First-principles data

## monoclinic Cs4ZnO3 (P2_1/c, #14)
r²SCAN results
modulus of elasticity in shear: 9 GPa
Young's modulus E: 24 GPa

## Hg8Cd15MoSe16S8 (P1)
r2SCAN+rVV10 results
modulus of elasticity in shear: 12 GPa
Young's modulus E: 33 GPa

## rhombohedral Sr2Rh3Zn (R-3m, #166)
r2SCAN+rVV10 results
modulus of elasticity in shear: 39 GPa
Young's modulus E: 104 GPa

## spinel CuIn5S8
r²SCAN results
modulus of elasticity in shear: 29 GPa
Young's modulus E: 77 GPa